Simulation summary

With r²SCAN, we obtain for the (100) surface of YIrAl in Pnma a work function φ of 2.84 eV. With r²SCAN, we obtain for MgHgSe2 in Pmn2_1 a shear modulus of elasticity of 15 GPa and a modulus of elasticity of 42 GPa. Calculations on Hg substituting for Bi in Bi7Ta3O18 in C2/m with the study of a defect (r²SCAN, against HSE06's band edges) yield an E_f(defect) at E_F = (E_V + E_C)/2 for the most favorable chemical potentials of 0.01 eV. With r²SCAN, we obtain for CaPt3 in Pm-3m a mass per unit volume of 15.43 g/cm^3, a ΔE vs. competing phases of 191 meV atom⁻¹, a cohesion energy of 5.41 eV/atom and a density of states at the Fermi energy of 1.00 per eV per atom.